| compound | space group | case | method | remark | result |
|---|---|---|---|---|---|
| tetragonal InAgAuPd | I-4m2 | under biaxial strain of -3.6% in the (100) plane | TM | - | average volume per atom 16.6 Å³/atom |
| Ti2Ta2Ru | I4/mmm | - | PET-OMat-S (machine-learned potential) | - | bulk modulus K 172 GPa |
| trigonal CoLaPoO6 | P312 | - | HSE06 | - | theoretical energy band gap 3.21 eV |
| rhombohedral Sn4Cu2In | R-3m | - | r2SCAN | without LO-TO splitting | highest phonon wavenumber at q = 0 (without LO–TO splitting) 152 cm^-1 |
| tetragonal NbCsRb2S4 | I-42m | - | PBEsol | - | electron effective mass m* 1.03 mₑ |
| monoclinic ordered Mg0.75Zn0.25Se0.25Te0.75 | Cm | under biaxial strain of -1.5% in the (100) plane | HSE06 | - | theoretical direct band gap 2.518 eV; strain energy per atom 3.421 meV/atom; mean in-plane normal stress in the tension-positive convention -1.210 GPa |
| cubic Mg2SiO4 | Fd-3m | under uniaxial strain of +3% in the [111] direction | rigid-ion Morse (force field) | - | strain energy per atom 7.182 meV/atom; σ (uniaxial, tension positive) 7.941 GPa |
| tetragonal Ag2Au4YLa5 | I4mm | - | optB86b-vdW | - | DOS within ~0.4 eV of EF 0.968 states/eV per atom |
| tetragonal Pt5Fe4 | I4/mmm | - | PBEsol | doubtful: the cell is unstable against strain in DFT | elastic stiffness constant C11 223.7 GPa; elastic stiffness constant C12 270.1 GPa; elastic stiffness constant C13 198.9 GPa; elastic stiffness constant C33 305.4 GPa; elastic stiffness constant C44 99.89 GPa |
| monoclinic RuZr2Ge | P21/m | fixed Zr2CoGe cell | AM05 | - | DOS within ~0.2 eV of EF 0.679 states/eV per atom |
| Al4P3As | I-42m | +1.2% uniaxial strain along [001] | PBEsol | without LO-TO splitting | highest phonon wavenumber at q = 0 (without LO–TO splitting) 427 cm^-1 |
| tetragonal InWTi2 | P4/mmm | under uniaxial strain of +1% in the [110] direction | HSE03+SOC | - | DOS within ~0.2 eV of EF 0.485 states/eV per atom; average Fermi velocity 4.065 10⁵ m/s; strain energy per atom 1.156 meV/atom; σ (uniaxial, tension positive) 2.127 GPa |